crystal; case; method; remark; result
low-density non-crystalline InGaZnO4 (mass density 5.24 g/cm³); "Zn atom (bonded to 4 O; 2.35 Å from the defect) at interstitial H (charge +1; as a hydroxyl; nearest metals Zn at 2.4 Å, Zn at 2.4 Å, In at 2.7 Å, In at 2.7 Å and In at 2.7 Å)"; HSE06 on r²SCAN geometries; "such values missed their lab check; a learned potential made the glass"; ⁶⁷Zn quadrupole coupling C_Q (eQV_zz/h) 21.7 MHz
amorphous SiO2 with 4.1 OH per nm²; "reaction O-H* + MoF6 → O-MoF5* + HF at a full inhibitor layer of bis(dimethylamino)dimethylsilane (bound by SiMe2(NMe2)2 + H* → SiC4H12N* + C2H7N; 2.1 per nm²), 1.45 nm² cell"; HSE06-D3(BJ)//r²SCAN+rVV10; "not checked against measurements; one patch of a glass that a learned potential made; the slab has a lower form"; energy of the adsorbed products relative to the separated reactants 0.63 eV